Computed values

diamond cubic silicon [No. 227], substitutional tantalum dopant (TaSi), charge 0, spin 1/2, about D2d symmetry, nucleus: Si with 4 Si at 2.36 Å, 6.66 Å from the atom with the most spin, mean of 8 alike
functional: hybrid DFT (HSE06)
remark: the isotropic part lacks core polarization
isotropic ²⁹Si hyperfine coupling a: -1.24 MHz
axial ²⁹Si hyperfine coupling b (A∥ = a + 2b): -0.05 MHz